Simulation summary

Within r²SCAN+rVV10//rev-vdW-DF2, the reaction MoO2(acac)2* → MoO2(acac)* + acac* on Mo(110) precovered with 11.4 Si per nm² (1.75 nm² cell, acac: acetylacetonate) (remark: the same calculation in rev-vdW-DF2 missed its lab check on clean surfaces' barriers; the barrier may be too high, as the path starts above the reactants' lowest state; DFT didn't follow the whole path; it binds differently on the clean surface) is found to have an energy of the transition state less that on the clean surface, both relative to the gas of 3.65 eV. N interstitial migration in Au (Fm$\bar{3}$m) was studied in PBEsol on rescaled r²SCAN geometries (remark: the same calculation in r2SCAN missed its lab check on diffusivities), where its migration barrier for diffusion in three dimensions (without zero-point energy) equals 0.72 eV and its migration barrier for diffusion in three dimensions (with zero-point energy from r2SCAN) equals 0.69 eV.